Computed values

GGA-PBEsol gives GaAlBAs3 (Cm) (remark: doubtful) an electron effective mass of 0.33 m_0. r²SCAN predicts that MgGa2Se2Te2 (C2) (remark: doubtful) has an electron effective mass of 0.21 m_0. mBJ predicts that InGa2Al3Sb2P4 (P1) (remark: doubtful) has an electron effective mass of 0.33 m_0. DFT-LDA gives Mg2Cd3SSe4 (R3m) an electron effective mass of 0.11 m_0. GGA-PBEsol predicts that Mg8TaNb3O18 (P3) has an electron effective mass of 1.45 m_0. SCAN+rVV10 predicts that InGeTe3 (P-31m) has an electron effective mass of 0.15 m_0. GGA-PBEsol predicts that LaSbO4 (I41/a) has an electron effective mass of 0.45 m_0. OFR2 gives Sr2SbSnP (P21/m) an electron effective mass of 0.20 m_0.